{"formula": "orthorhombic titanium disilicide (TiSi2)", "sg": "Fddd", "case": "randomly placed Ge atoms on Si sites, defect-to-lattice-site ratio 6.2:100, corresponding to 9% of the silicon positions", "xc": "PBEsol", "shortest distance from Ge to the nearest Ge [Å]": 2.61, "shortest distance from Ge to the nearest Ti [Å]": 2.54, "shortest distance from Ge to the nearest Si [Å]": 2.54, "shortest distance from Ti to the nearest Ti [Å]": 3.14, "shortest distance from Ti to the nearest Si [Å]": 2.52, "shortest distance from Si to the nearest Si [Å]": 2.47}
{"formula": "amorphous InGaZnO4", "case": "Ga atom (bonded to 5 O; to 6 O without the defect; 2.32 Å from the defect) at an O vacancy holding one H (charge +1; as H on metal; the missing O was bonded to 1 In and 3 Ga; nearest metals Ga at 2.0 Å, Ga at 2.3 Å, Ga at 2.4 Å, In at 2.5 Å and Ga at 3.7 Å)", "xc": "r2SCAN", "remark": "such values missed their lab check; a learned potential made the glass", "quadrupole coupling C_Q of ⁷¹Ga [MHz]": 16.5, "field-gradient asymmetry η": 0.25}